the reaction Ir(CH2CHCHCH2)(Cp)* + O* → Ir(CH2CHCCH2)(Cp)* + OH* on Ir(211) was studied in RPBE//rev-vdW-DF2 (remark: the barrier may be far too high, as the path may not begin at the reactant's lowest pose), where its E_act vs. separately adsorbed reactants equals 1.93 eV.